First-principles data

When antipolar orthorhombic Pbca Hf0.5Zr0.5O2 with a calcium cation fraction of 3.12% and a compensating oxygen-vacancy concentration of 1.56% of O sites (-2% biaxial strain relative to the polar phase's (111) plane, lowest-energy orientation for this phase, one Zr16Hf15CaO63 SQS cell) is calculated with r2SCAN+rVV10, the Bader charge of Ca (average) is 1.57 e, the Bader charge of Hf (average) is 2.72 e, the Bader charge of Zr (average) is 2.68 e and the Bader charge of O (average) is -1.35 e. When Ca-doped monoclinic HfO2 (P21/c) with Ca on 3.12% of cation sites and charge-compensating vacancies on 1.56% of O sites (-2% biaxial strain relative to the polar phase's (001) plane, lowest-energy orientation for this phase, one Hf31CaO63 SQS cell) is calculated with r2SCAN+rVV10, the Bader charge of Ca (average) is 1.56 e, the Bader charge of Hf (average) is 2.71 e and the Bader charge of O (average) is -1.36 e.